compound	case	theory	remark	E_th (thermochemical, 0 K) [eV]
gas-phase dissociative ionization e⁻ + Zr(SiMe3)Cl3 → Zr(SiMe3)Cl2 + Cl⁺ + 2 e⁻	-	PBE0-D3(BJ)//ωB97X-D3(BJ)	not checked against measurements	18.21
ionizing collision of an electron with a free RhI₄ molecule producing RhI₃ + I⁺ + 2e	-	B2GP-PLYP-D3(BJ)//ωB97X-D3(BJ)	not checked against measurements; includes a large, rough spin-orbit shift; a ground state's spin is unsure	11.78
gas-phase dissociative electron attachment e⁻ + AlCpCl2 → AlCpCl⁻ (rearranged) + Cl	-	ωB97M-V//ωB97X-D3(BJ)	not checked against measurements	2.98
dissociative electron attachment to gas-phase CF₄ yielding CF₃⁻ + F	-	PBE0-D3(BJ)//ωB97X-D3(BJ)	not checked against measurements	3.90
the gas-phase ion-pair formation e⁻ + TiCl3(acac) → TiCl2(acac)⁺ + Cl⁻ + e⁻	acac: acetylacetonato	PBE0-D3(BJ)//ωB97X-D3(BJ)	not checked against measurements	6.36
dissociative electron attachment to gas-phase RuHF₂ yielding RuF₂⁻ + H	-	PBE0-D3(BJ)//ωB97X-D3(BJ)	not checked against measurements	0.45
gas-phase ion-pair dissociation e⁻ + SiH₂ClBr → SiHClBr⁺ + H⁻ + e⁻	-	ωB97M-V//ωB97X-D3(BJ)	not checked against measurements	10.71
gas-phase dissociative electron attachment e⁻ + CF2=CFCH=CH2 → CH2CCFCF2 + H⁻	parent molecule: 1,1,2-trifluoro-1,3-butadiene	r2SCAN-D4//ωB97X-D3(BJ)	not checked against measurements	3.53
the gas-phase dissociative ionization e⁻ + AlEt2Cl → AlEt2 + Cl⁺ + 2 e⁻	-	B2GP-PLYP-D3(BJ)//ωB97X-D3(BJ)	not checked against measurements	18.11
the gas-phase dissociative electron attachment e⁻ + CF2ClI → CF2I + Cl⁻	-	ωB97M-V//ωB97X-D3(BJ)	not checked against measurements	-0.16
gas-phase dissociative electron attachment e⁻ + InF3(NHMe2) → InF2(NHMe2)⁻ + F	-	r2SCAN-D4//ωB97X-D3(BJ)	not checked against measurements	2.44
LaCl(SH) + Cl⁻ channel of DEA to gaseous LaCl₂(SH)	-	B2GP-PLYP-D3(BJ)//ωB97X-D3(BJ)	not checked against measurements	1.75
gas-phase ion-pair dissociation e⁻ + SiFBr₃ → SiFBr₂⁺ + Br⁻ + e⁻	-	ωB97M-V//ωB97X-D3(BJ)	not checked against measurements	8.52
gas-phase ion-pair formation e⁻ + WO(OMe)2 → WO(OMe)⁻ + OCH3⁺ (rearranged) + e⁻	-	PBE0-D3(BJ)//ωB97X-D3(BJ)	not checked against measurements; a ground state's spin is unsure	10.77
Mg(NCO) + Cl⁻ channel of DEA to gaseous MgCl(NCO)	-	r2SCAN-D4//ωB97X-D3(BJ)	not checked against measurements	1.13
the gas-phase dissociative electron attachment e⁻ + Nb(OH)3 → Nb(OH)2⁻ + OH	-	r2SCAN-D4//ωB97X-D3(BJ)	not checked against measurements; a ground state's spin is unsure	4.02
the gas-phase dissociative ionization e⁻ + PdCp(OH) → PdCp⁺ + OH + 2 e⁻	-	r2SCAN-D4//ωB97X-D3(BJ)	not checked against measurements; a ground state's spin is unsure	9.77
the gas-phase dissociative electron attachment e⁻ + InHF2 → InF2⁻ + H	-	CCSD(T)//ωB97X-D3(BJ)	not checked against measurements	-0.27
gas-phase dissociative electron attachment e⁻ + Al(allyl)Me2 → AlMe2⁻ + allyl	-	CCSD(T)//ωB97X-D3(BJ)	not checked against measurements	1.97
gas-phase DI process e⁻ + MoBr(CO)₃ → 2e⁻ + MoBr(CO)₂⁺ + CO	-	ωB97M-V//ωB97X-D3(BJ)	not checked against measurements; a ground state's spin is unsure	9.43
gas-phase dissociative electron attachment e⁻ + RuCpEt(CO)2 → RuCp(CO)2 + C2H5⁻	-	r2SCAN-D4//ωB97X-D3(BJ)	not checked against measurements	2.48
gas-phase dissociative electron attachment e⁻ + GaCl2(OMe) → GaCl(OMe)⁻ + Cl	-	r2SCAN-D4//ωB97X-D3(BJ)	not checked against measurements	1.58
gas-phase dissociative ionization e⁻ + Hf(OMe)3 → Hf(OMe)2⁺ + OCH3 + 2 e⁻	-	ωB97M-V//ωB97X-D3(BJ)	not checked against measurements	11.03
the gas-phase dissociative ionization e⁻ + ZnEtF → ZnEt⁺ + F + 2 e⁻	-	CCSD(T)//ωB97X-D3(BJ)	not checked against measurements	12.54
gas-phase dissociative electron attachment e⁻ + GeMe3(NSi2H6) → GeMe2(NSi2H6) + CH3⁻	-	B2GP-PLYP-D3(BJ)//ωB97X-D3(BJ)	not checked against measurements	3.43
the gas-phase dissociative ionization e⁻ + OsF → Os + F⁺ + 2 e⁻	-	B2GP-PLYP-D3(BJ)//ωB97X-D3(BJ)	not checked against measurements; includes a large, rough spin-orbit shift	21.69
the gas-phase dissociative ionization e⁻ + SiMe2(NEtMe) → SiMe(NEtMe)⁺ + CH3 + 2 e⁻	-	r2SCAN-D4//ωB97X-D3(BJ)	not checked against measurements	9.28
Zr(SiH₃)Cl₂ + Cl⁻ channel of DEA to gaseous Zr(SiH₃)Cl₃	-	CCSD(T)//ωB97X-D3(BJ)	not checked against measurements	1.61
gas-phase dissociative electron attachment e⁻ + AlBr3(SMe2) → AlBr2(SMe2)⁻ + Br	-	B2GP-PLYP-D3(BJ)//ωB97X-D3(BJ)	not checked against measurements	2.75
gas-phase dissociative electron attachment e⁻ + Cu(acac)(N2) → Cu(acac)⁻ + N2	acac: acetylacetonato	PBE0-D3(BJ)//ωB97X-D3(BJ)	not checked against measurements	0.42
gas-phase electron-impact dissociative ionization e + Y(SiH₃)Cl₂ → Y(SiH₃)Cl⁺ + Cl + 2e	-	CCSD(T)//ωB97X-D3(BJ)	not checked against measurements	11.79
gas-phase electron-impact dissociative ionization e + CF₂Cl₂ → CF₂Cl⁺ + Cl + 2e	-	CCSD(T)//ωB97X-D3(BJ)	-	11.95